reaction MoCp2Cl2* → MoCpCl2* + (Cp)* on Mo(110) precovered with 3.4 C2H5 per nm², 1.75 nm² cell
functional: harmonic transition-state theory on rev-vdW-DF2
remark: this method missed its lab check on clean surfaces' barriers; an adsorbed state may be short-lived; it may split as it lands; only an estimate, as no saddle converged; may be too fast, as any rise to the separated fragments isn't counted
log10(k$_f$/s⁻¹) at 200 °C: 4.3
log10(k$_f$/s⁻¹) at 300 °C: 6.0
log10(k$_f$/s⁻¹) at 400 °C: 7.2

CH$_3$CHCHC* dissociation to CH$_2$CHCHC* and H* on Mo/Si-terminated t-MoSi$_2$(110)
functional: harmonic transition-state theory on RPBE//rev-vdW-DF2
log10(k$_f$/s⁻¹) at 200 °C: 0.6
log10(k$_f$/s⁻¹) at 300 °C: 2.7
log10(k$_f$/s⁻¹) at 400 °C: 4.2
log10 of the reverse rate coefficient in s⁻¹ per surface site at 300 °C, for unit coverages of the reacting species: 7.4

Mo–N(CH$_3$)$_2$ bond scission in Mo(N(CH$_3$)$_2$)2* giving Mo(N(CH$_3$)$_2$)* + N(CH$_3$)$_2$* on Si-terminated Mo$_5$Si$_3$(110)
functional: harmonic transition-state theory on rev-vdW-DF2
remark: this method missed its lab check on barriers
log10(k$_f$/s⁻¹) at 200 °C: 8.0
log10(k$_f$/s⁻¹) at 300 °C: 9.0
log10(k$_f$/s⁻¹) at 400 °C: 9.8
log10 of the reverse rate coefficient in s⁻¹ per surface site at 300 °C, for unit coverages of the reacting species: 4.7

the reaction Co(acac)2* → Co(CH3C(O)CHC(CH2)O)(acac)* + H* on Co/Si-terminated CoSi(100) precovered with 1.9 acac per nm², 1.56 nm² cell, acac: acetylacetonate
functional: harmonic transition-state theory on optB88-vdW//rev-vdW-DF2
remark: the same calculation in rev-vdW-DF2 missed its lab check on clean surfaces' barriers; may be too fast, as any rise to the separated fragments isn't counted
log10(k$_f$/s⁻¹) at 200 °C: 0.8
log10(k$_f$/s⁻¹) at 300 °C: 2.7
log10(k$_f$/s⁻¹) at 400 °C: 4.0